Simulation summary

Cs₂CdI₃Cl (space group Immm, #71); r2SCAN+rVV10 shifted to the HSE06 gap; refractive index at 589 nm (along a): 1.89; refractive index at 589 nm (along b): 1.99; refractive index at 589 nm (along c): 2.00
double perovskite Sr₂ErMoO₆; r2SCAN+U shifted to the HSE06 gap; refractive index at 589 nm (nearly perpendicular to the ab plane): 1.36; refractive index at 589 nm (along b): 1.82; refractive index at 589 nm (at 4° from a): 1.90
bismuth titanium oxide (Bi₂Ti₂O₇) (space group C2/m, #12); r2SCAN shifted to the HSE06 gap; refractive index at 589 nm (at 33° from a): 2.28; refractive index at 589 nm (along b): 2.28; refractive index at 589 nm (at 27° from c): 2.34
Ba2Pu2O7 (space group Imma); r2SCAN shifted to the HSE06 gap; refractive index at 589 nm (along a): 2.15; refractive index at 589 nm (along b): 2.19; refractive index at 589 nm (along c): 2.17
SrAgP₂O₇ (space group P2₁/c, #14); r2SCAN shifted to the HSE06 gap; refractive index at 589 nm (perpendicular to the bc plane): 1.74; refractive index at 589 nm (along c): 2.02; refractive index at 589 nm (along b): 2.05
aluminum oxide (Al₂O₃) (space group C2/m, #12); r2SCAN shifted to the HSE06 gap; refractive index at 589 nm (at 25° from a): 1.60; refractive index at 589 nm (along b): 1.61; refractive index at 589 nm (at 10° from c): 1.63; vs measured: Al2O3 (sapphire, R-3c): refractive index = 1.76 (single crystal, at 1000 nm, in the basal plane)
Sr2PdTiO6 (space group P21/c); r2SCAN shifted to the HSE06 gap; refractive index at 589 nm (along b): 2.76; refractive index at 589 nm (nearly perpendicular to the bc plane): 2.77; refractive index at 589 nm (at 10° from c): 2.78
magnesium iron chloride (Mg₃FeCl₈) (space group C2/m, #12); r2SCAN+U+rVV10 shifted to the HSE06 gap; refractive index at 589 nm (perpendicular to the ab plane): 1.75; refractive index at 589 nm (along a): 1.78; refractive index at 589 nm (along b): 1.79
KAgSe (space group P4/nmm); r2SCAN+rVV10 shifted to the HSE06 gap; refractive index at 589 nm (across c): 2.49; refractive index at 589 nm (along c): 2.69
cesium uranium sulfide (Cs₃US₄) (space group P2/c, #13); r2SCAN+rVV10 shifted to the HSE06 gap; refractive index at 589 nm (along a): 2.15; refractive index at 589 nm (along b): 2.20; refractive index at 589 nm (perpendicular to the ab plane): 2.26
cesium potassium bismuth phosphide (Cs₄K₂BiP) (space group P6̄m2, #187); r2SCAN shifted to the HSE06 gap + spin-orbit coupling; refractive index at 589 nm (across c): 1.89; refractive index at 589 nm (along c): 2.22
tantalum oxide (Ta₂O₅) (space group Pmmn, #59); r2SCAN shifted to the HSE06 gap; refractive index at 589 nm (along a): 2.03; refractive index at 589 nm (along b): 2.05; refractive index at 589 nm (along c): 2.32; vs measured: Ta2O5 (phase not stated): refractive index = 2.24 (single crystal, at 514.5 nm), refractive index = 2.28 (at 400 nm)